Within DFT (r2SCAN), an O atom (bonded to 3 Ga; 3.05 Å from the defect) at an O vacancy holding one H (charge -1; as H on metal; the missing O was bonded to 2 Ga and 1 Zn; nearest metals Ga at 1.9 Å, Zn at 1.9 Å, Ga at 2.4 Å, Zn at 3.2 Å and Ga at 3.3 Å) in Ga-Zn-O in the amorphous phase (Ga:Zn at. ratio 1:1) (remark: not checked against measurements; a learned potential made the glass; metals trap two of the electrons, and in HSE06 such forms are almost never as stable as charge +1; without the cell's charged background, about 0.2 eV higher per unit of positive charge; with the core hole its sign may differ) is found to have an initial-state O 1s core-level shift (CLS) from the mean O binding energy in the defect-free film of 0.27 eV and an initial-state chemical shift of the O 1s XPS binding energy from the same atom's defect-free value of 0.02 eV.
An O atom (neighbours Zn at 1.94 Å (which has 4 O), Zn at 2.00 Å (4 O), Zn at 2.02 Å (4 O), Zn at 2.15 Å (5 O); 2.38 Å from the defect) with the most spin in its sphere at interstitial H (charge 0; as H on metal; nearest metals Zn at 1.7 Å, Zn at 1.7 Å, Zn at 2.6 Å, Zn at 3.3 Å and Ga at 3.4 Å) in amorphous In-Ga-Zn-O (In:Ga:Zn = 1:3:6) was studied in LAK on r2SCAN geometries (remark: a learned potential made the glass; the structure isn't a minimum in HSE06; this form is never the stable one in HSE06), where its s-orbital spin population in the atom's PAW sphere equals 0.006 electrons and its p spin population ρp inside the atom's PAW sphere equals 0.259 electrons.
Within r2SCAN+rVV10, the reaction HfCp(NMe2)3 → C11H22HfN3* + H* (by C-H scission; HfCp(NMe2)3 = (cyclopentadienyl)tris(dimethylamido)hafnium) at a full inhibitor layer of hexafluoroacetylacetone (enol) (bound by Hhfac → C5HO2F6* + ½ H2; 2.0 per nm²), less one molecule per cell, on clean W(110) surface (A = 1.48 nm² per cell) (remark: not checked against measurements; an unconfirmed saddle) is found to have an apparent barrier (transition state vs. separated reactants) of -1.68 eV, a transition-state energy relative to the adsorbed state of 1.08 eV and an inhibitor-induced shift in transition-state energy (inhibited minus uninhibited surface, each at its best site) of 1.53 eV.
the IrH⁺ + F + 2e⁻ channel in electron ionization of gaseous IrHF was studied in PBE0-D3(BJ)//ωB97X-D3(BJ) (remark: not checked against measurements; a ground state's spin is unsure), where its 0 K thermochemical threshold energy equals 12.65 eV.
Within CCSD(T)//ωB97X-D3(BJ), the gas-phase addition MoO2F2 + CH3OH → Mo(OHCH2O)(OH)F2 (remark: not checked against measurements) is found to have an enthalpy change from reactants to products at 298 K of 77.4 kJ mol⁻¹.
Within rev-vdW-DF2//PBE0-D3(BJ), the gas-phase reaction AlH(CH3)2 → Al(CH2)(CH3) + H2 (remark: not checked against measurements) is found to have a molar enthalpy of reaction at 298 K of 249.9 kJ mol⁻¹.
Within r2SCAN with HSE06 band edges, S on a lattice site (S_C) in diamond (C) (remark: an unsure finite-size correction) is found to have a ZPL energy for electron capture by the +2 charge state of 2.75 eV, a reorganisation energy λ for electron capture by a centre of charge +2 of 0.36 eV, an average phonon energy ⟨ħω⟩ for electron trapping at a defect of charge +2 of 101 meV, a S (Huang–Rhys, lower bound) for e⁻ capture at q = +2 of 3.6, a classical barrier for nonradiative electron capture in the +2 charge state of 3.95 eV and a spectral width of the emission at T = 300 K (e⁻ capture, initial q = +2) of 0.46 eV.
the gas-phase DEA reaction Re(O)H + e⁻ → ReH⁻ + O was studied in PBE0-D3(BJ)//ωB97X-D3(BJ) (remark: not checked against measurements; includes a large, rough spin-orbit shift; a ground state's spin is unsure), where its 0 K thermochemical threshold energy equals 5.52 eV.
gaseous FeO(OH)2 (name: dihydroxooxoiron) was studied in ωB97X-D3(BJ), where its minimum center–ligand bond length r(Fe–O) equals 1.586 Å, its largest Fe–O separation between centre and ligand equals 1.758 Å, its smallest O–Fe–O bond angle equals 109 degrees and its widest O–Fe–O angle equals 143 degrees.
Within DFT (r2SCAN), W incorporated on the Si sublattice (W_Si) in tetragonal MoSi2 (space group I4/mmm, #139) (remark: not checked against measurements; may not be converged with the cell's size) is found to have a solution energy of W relative to bulk W and bulk Si of 3.72 eV.
Ni(NO) adsorbed on Ni-terminated δ-Ni2Si(100) (axes b < a < c) was studied in rev-vdW-DF2 (remark: this method missed its lab check), where its ΔE_form (ref. Ni(s), NH3(g), H2O(g), H2(g)) equals 2.01 eV.
Within rev-vdW-DF2, the elementary step CH3CH2CH2* → CH3CH2CH* + H* on the Al-terminated (110) surface of γ-TiAl (remark: not checked against measurements) is found to have a reaction energy for separately adsorbed reactants and products of -0.58 eV.
Within DFT (r2SCAN), Ta incorporated on the Cu sublattice (Ta_Cu) in cuprite Cu2O is found to have a nearest-neighbour Ta–O distance, charge state +3 of 1.91 Å, an off-center distance of the Ta dopant, charge state +3 of 1.02 Å, a nearest-neighbour Ta–O distance, charge state 0 of 1.84 Å, an off-center distance of the Ta dopant, charge state 0 of 0.69 Å, a nearest-neighbour Ta–O distance, charge state -1 of 1.80 Å and an off-center distance of the Ta dopant, charge state -1 of 0.49 Å.
cubic LiRuGa2 (space group Fm-3m, #225) was studied in r2SCAN + SOC (remark: not checked against measurements), where its Fermi surface area (both spin channels included) equals 34.6 Å⁻², its Fermi velocity averaged over the Fermi surface equals 7.99 ×10⁵ m/s and its DOS at EF equals 0.391 states/(eV atom).
An In atom (bonded to 6 O; 2.80 Å from the defect) at interstitial H (charge +1; as a hydroxyl; nearest metals In at 2.4 Å, In at 2.5 Å, In at 2.6 Å, In at 2.8 Å and In at 3.3 Å) in In-Zn-O in the amorphous phase (In:Zn at. ratio 5:1) was studied in DFT (r2SCAN) (remark: such values missed their lab check, which had only other elements; a learned potential made the glass), where its ¹¹⁵In NQCC (C_Q) equals 246 MHz and its η (EFG) equals 0.63.
gaseous SbF3 was studied in PBE0-D3(BJ), where its Sb-F bond length (central atom to ligand) equals 1.886 Å, its q_IAO of the central Sb equals 1.75 e and its Bader charge of the central Sb atom equals 2.14 e.
Within LC-ωPBE-D3(BJ)/SMD//B3LYP-D4, the breaking of the Si-Ge bond in a cluster model of SiGe, SiH(GeH3)(OH)-GeH3, on reaction with HF in the aqueous phase (3 added explicit waters, c(etchant) = 1 mol/L, along the associative path) (remark: this method missed its lab check; the change with temperature is unreliable; ωB97M-V's barriers for Ge and SiGe are far above those from measured etch rates) is found to have a lg(k/s⁻¹) per bond from Eyring theory at 80 °C and c(etchant) = 1 mol/L of -1.3.
Mo(OH)* on Mo(111) was studied in optB88-vdW//rev-vdW-DF2 (remark: the same calculation in rev-vdW-DF2 missed its lab check), where its formation energy relative to Mo(s), H2O(g) and H2(g) equals -1.45 eV.
the entrance-channel complex of the gas-phase SiHCl3 + Al(C2H5)3 → SiHCl2CH2CH3 + Al(C2H5)2Cl exchange reaction (singlet spin state) was studied in ωB97X-D3(BJ), where its Si–Cl separation for the bond that undergoes scission in the reaction equals 2.06 Å, its Mayer bond order of the reaction's scissile Si–Cl bond equals 1.08, its Al–C separation for the bond that undergoes scission in the reaction equals 1.97 Å, its Mayer bond order of the reaction's scissile Al–C bond equals 1.05, its d(Si–C) for the bond formed by the reaction equals 3.65 Å and its Si-C Mayer bond order (bond formed by the reaction) equals 0.00.
Within r2SCAN+rVV10, the etch step (*Ge)(*GeH)(*Si)SiH + F2(g) → (*GeH)(*Si)SiHF + *GeF (F2 breaking the Si-Ge back bond) on dimerized Si0.5Ge0.5(100)-(2×1) with all dimer atoms singly capped by hydrogen (central Si, starting bonds to H/Si/Ge/Ge = 1.49/2.36/2.40/2.45 Å, dissociation of the 2.40 Å bond, 1.22 nm² per cell) (remark: its k-points omit Γ, so the gap may be too wide; one random arrangement of the alloy) is found to have a highest occupied level of the slab relative to the vacuum level before reaction of -5.06 eV, a slab LUMO energy vs. vacuum before the reaction step of -3.38 eV, an E_HOMO − E_vac of the slab (after the step, any gaseous product desorbed) of -5.38 eV and a bottom of the slab's unoccupied states relative to vacuum at the end of the step, with any evolved gas removed of -3.58 eV.
the dissociation of adsorbed Al(N(CH3)2)I into adsorbed Al(N(CH3)2) and adsorbed I on the Al-terminated Al3Ta(110) surface was studied in rev-vdW-DF2 (remark: this method missed its lab check), where its Ea from the adsorbed reactant equals 0.67 eV.
Within collision theory for hard spheres 5 Å across, Ga(C2H5)3 + AlH3 → GaH(C2H5)2 + AlH2(C2H5) (gas-phase ligand exchange) (remark: not checked against measurements; no saddle was found, and the real rate may be far lower) is found to have a decadic logarithm of an upper limit on the reaction rate constant in cm³ per molecule per second at 100 °C in the high-pressure limit of -9.4, a decadic logarithm of an upper limit on the reaction rate constant in cm³ per molecule per second at 200 °C in the high-pressure limit of -9.3, a decadic logarithm of an upper limit on the reaction rate constant in cm³ per molecule per second at 300 °C in the high-pressure limit of -9.3 and a decadic logarithm of an upper limit on the reaction rate constant in cm³ per molecule per second at 400 °C in the high-pressure limit of -9.2.
Ba-substituted polar orthorhombic HfO2 with Ba on 3.12% of cation sites and 1.56% of the O sites vacant to compensate it ((111) layer strained biaxially by 0%, random alloy modelled by a single Hf31BaO63 SQS, no domain walls, long axis as 1 and polarization direction as 3, fluorite taken as the nonpolar reference) was studied in r2SCAN+rVV10 (remark: not checked against measurements), where its elastic stiffness constant C11 equals 389 GPa, its elastic stiffness constant C22 equals 379 GPa, its elastic stiffness constant C33 equals 380 GPa, its elastic stiffness constant C23 equals 123 GPa, its elastic stiffness constant C13 equals 113 GPa and its elastic stiffness constant C12 equals 144 GPa.
An O atom (neighbours Zn at 1.91 Å (which has 4 O), Zn at 1.93 Å (3 O), In at 2.19 Å (5 O), In at 2.41 Å (6 O); 3.43 Å from the defect) at an O vacancy (charge +2; the missing O was bonded to 2 In and 1 Zn; nearest metals In at 2.0 Å, In at 2.1 Å, Zn at 2.8 Å, Zn at 3.3 Å and Zn at 3.5 Å) in In-Zn-O in the amorphous phase (In:Zn at. ratio 1:1) was studied in LAK ΔSCF on r2SCAN geometries (remark: not checked against measurements; a learned potential made the glass; without the cell's charged background, about 0.2 eV higher per unit of positive charge), where its XPS chemical shift ΔEb of the O 1s level relative to its mean in the defect-free film equals 0.42 eV.